Computed values

r²SCAN gives an antimony dopant on a zirconium site (Sb$_\text{Zr}$) in monoclinic zirconia (in the q = -1 charge state) a Zr Bader charge averaged over 2 atoms located 3.5 Å from the center of the defect of 2.66 e, a Zr Bader charge averaged over 2 atoms located 3.6 Å from the center of the defect of 2.66 e, a Bader atomic charge at a single O site (distance to defect centre: 3.6 Å) of -1.31 e, a Bader atomic charge at a single O site (distance to defect centre: 3.7 Å) of -1.31 e, a Bader atomic charge at a single Zr site (distance to defect centre: 3.7 Å) of 2.65 e and a Zr Bader charge averaged over 2 atoms located 4.1 Å from the center of the defect of 2.66 e.